NbIr3 (Pm-3m), +3% uniaxial strain along [110] by HSE06 -> lowest zone-center optical phonon frequency (negative if imaginary) 115.7 cm^-1
NaLuRuH6 (F-43m) by GGA-PBEsol -> lowest zone-center optical phonon frequency (negative if imaginary) 142.9 cm^-1, average ε∞ 5.622, mean long-wavelength refractive index 2.371, birefringence n∥ − n⊥ relative to the optic axis 0.000
NiAlGa (Amm2, No. 38), cell parameters taken from NiZnGa by GGA-PBEsol -> lowest zone-center optical phonon frequency (negative if imaginary) 83.07 cm^-1
Ca3BN3 (P4/mmm, No. 123) by LDA -> lowest zone-center optical phonon frequency (negative if imaginary) 109.0 cm^-1
MgCdSTe (P3m1, No. 156) by r²SCAN -> lowest zone-center optical phonon frequency (negative if imaginary) 41.89 cm^-1
NaSbSe3 (C2/m) by PET-OMat-S (machine-learned potential) -> lowest zone-center optical phonon frequency (negative if imaginary) 10.34 cm^-1
ZnAl2Te4 (P-42m, No. 111) by GGA-PBEsol -> lowest zone-center optical phonon frequency (negative if imaginary) 59.26 cm^-1, average lattice thermal conductivity at 300 K 5.715 W/(m·K), κL perpendicular to c at 300 K 6.191 W/(m·K), κL along the c axis at 300 K 4.761 W/(m·K), κl,avg (300 K, no isotope scattering) 5.904 W/(m·K)
HgZnTe2 (I-42d, No. 122), P = 1.5 GPa by PET-OMAD-S (machine-learned potential) -> lowest zone-center optical phonon frequency (negative if imaginary) 19.02 cm^-1
MgY2Rh2 (Immm, No. 71), P = 3 GPa by r²SCAN -> lowest zone-center optical phonon frequency (negative if imaginary) 110.3 cm^-1
ScSbF6 (C2/m, No. 12), cell parameters taken from InSbF6 by r²SCAN -> lowest zone-center optical phonon frequency (negative if imaginary) 23.95 cm^-1, average ε∞ 2.506, mean long-wavelength refractive index 1.583
IrPtAl2 (Fm-3m, No. 225) by MACE-MPA-0 (machine-learned potential) -> lowest zone-center optical phonon frequency (negative if imaginary) 97.45 cm^-1
CdIrNiPb (F-43m, No. 216) by HSE06 -> lowest zone-center optical phonon frequency (negative if imaginary) 66.59 cm^-1